{"formula": "amorphous HfO2 surface bearing 6.7 OH groups per nm²", "case": "reaction HfCl4 → HfCl3* + Cl* at a full inhibitor layer of octylphosphonic acid (bound by OctPO3H2 + OH* → PC8H17O3* + H* + H2O; 5.0 per nm²), A = 1.19 nm² per cell", "xc": "HSE06-D3(BJ)//r²SCAN+rVV10", "remark": "not checked against measurements; from a constrained structure, not a true saddle; one patch of a glass that a learned potential made; the reference layer relaxed to a lower form", "saddle-point energy relative to the isolated reactants [eV]": 2.81, "transition-state energy relative to the adsorbed state [eV]": 3.23, "TS energy on the inhibited surface relative to that on the uninhibited surface, each at its best site [eV]": 5.18}